Simulation summary

We ran AM05 on a substitutional Ge impurity at the C site (Ge_{C}) in Rh₆Mg₂C (Fm3̄m) (1 of 4 replaced) (remark: doubtful: it includes the strain energy of another functional's geometry) and found that its substitution energy is 2.06 eV.